Q: What does hybrid DFT (HSE06) give for CaSr15Sb4As4 (Imm2, No. 44)?
A: The density of states within about 0.4 eV of the Fermi energy is 0.416 states/eV per atom.

Task: estimate the DFT (LDA) result for the (10-11) surface plane of In3Mg2 (R-3m, No. 166) (11.5 Å thick film).
Answer: density of states within about 0.2 eV of the Fermi energy 0.418 states/eV per atom

Q: What does DFT (r2SCAN) give for Ga3AlSeTe5 (Cm)?
A: The computed direct gap Eg,dir is 0.896 eV.

Q: What does DFT (r2SCAN) give for the (010) surface plane of wolframite-type NbGaO4 (5.6 Å thick film) (remark: doubtful: the cells may differ in a second way, such as a distortion that only some of them made, so their differences needn't come from the stated change)?
A: The electron affinity is 3.70 eV.

Task: estimate the DFT (PBEsol) result for a neutral Al-on-Ag antisite (5-fold site) in Ca2MgAg3Al4 (P-4m2) (30-atom cell, from the pure elements).
Answer: ΔEf 0.00 eV

Q: What does TM give for the (10-10) surface plane of Ag2LaMg (P63/mmc, No. 194) (4.2 Å thick film) (remark: doubtful: it includes the strain energy of another functional's geometry)?
A: The surface energy per unit area is 1.33 J/m2.

Q: What does r²SCAN-L give for SrBa3S2H4 (Cm, No. 8)?
A: The cell volume per atom is 24.3 Å3/atom.

Task: estimate the DFT (PBEsol) result for a (100) film of CrP2 (about 7 Å thick).
Answer: unit-cell parameter a 2.973 Å, b-axis lattice constant 7.004 Å, ⟨dNN⟩ 2.297 Å and vertical distance between the top and bottom atoms 5.325 Å